Calculations on Al₂Y₅Te [I4/mcm] with DFT (r2SCAN) yield a density of electronic states at εF of 0.86 per eV per atom.
Calculations on YMg2Pd5 [I4/mmm] with DFT (r2SCAN) yield a density of electronic states at εF of 0.28 per eV per atom.
Calculations on Sr₃Ba₂Ge₄ [P2₁/c] with DFT (r2SCAN) yield a density of electronic states at εF of 0.59 per eV per atom.
Calculations on SmNiIn [P-62m] with DFT (r2SCAN) yield a density of electronic states at εF of 0.94 per eV per atom.